Calculated properties

1. amorphous zirconium silicon oxynitride (Si/(Zr+Si) = 0.33, N/(N+O) = 0.22): r2SCAN+rVV10 (remark: a learned potential made the glass) electronic dielectric constant 4.43, static dielectric constant 16.8
2. amorphous Si0.68B0.32O1.84: r2SCAN+rVV10 (remark: a learned potential made the glass) electronic dielectric constant 2.15, static dielectric constant 3.66
3. amorphous Sb34P14Te52: r2SCAN+rVV10 (remark: a learned potential made the glass) electronic dielectric constant 20.0, static dielectric constant 57.1
4. amorphous Ta0.52Y0.37Si0.11O2.075: r2SCAN+rVV10 (remark: a learned potential made the glass) electronic dielectric constant 3.95, static dielectric constant 18.1
5. amorphous Sn0.47Zn0.4In0.13O1.54: r2SCAN+rVV10 (remark: a learned potential made the glass) electronic dielectric constant 4.28, static dielectric constant 15.1
6. amorphous Zr0.57Al0.32Nb0.11O1.895: r2SCAN+rVV10 (remark: a learned potential made the glass) electronic dielectric constant 4.30, static dielectric constant 20.3
7. amorphous Ta0.61Mg0.39O1.915: r2SCAN+rVV10 (remark: a learned potential made the glass) electronic dielectric constant 3.95, static dielectric constant 17.2
8. amorphous Al0.5Si0.5O1.75: r2SCAN+rVV10 (remark: a learned potential made the glass) electronic dielectric constant 2.41, static dielectric constant 5.67
9. amorphous Si0.38Zr0.36La0.26O1.87: r2SCAN+rVV10 (remark: a learned potential made the glass) electronic dielectric constant 3.59, static dielectric constant 14.8
10. amorphous La0.41Si0.4Zr0.19O1.795: r2SCAN+rVV10 (remark: a learned potential made the glass) electronic dielectric constant 3.53, static dielectric constant 16.3
11. an amorphous solid of 10.0% As, 32.5% Ge, 57.5% Se by atoms: r2SCAN+rVV10 (remark: a learned potential made the glass) electronic dielectric constant 7.67, static dielectric constant 12.3
12. amorphous Ge0.12As0.17Sb0.27Se0.44: r2SCAN+rVV10 (remark: a learned potential made the glass) electronic dielectric constant 11.3, static dielectric constant 21.2
13. amorphous Zr87Hf13 oxide: r2SCAN+rVV10 (remark: a learned potential made the glass) electronic dielectric constant 4.78, static dielectric constant 28.1
14. amorphous Zr0.55Ti0.25Hf0.2O2: r2SCAN+rVV10 (remark: a learned potential made the glass) electronic dielectric constant 4.90, static dielectric constant 24.2
15. amorphous Al0.67Ba0.33O1.335: r2SCAN+rVV10 (remark: a learned potential made the glass) electronic dielectric constant 2.86, static dielectric constant 10.9
16. amorphous Si0.92Zr0.08O2: r2SCAN+rVV10 (remark: a learned potential made the glass) electronic dielectric constant 2.29, static dielectric constant 4.34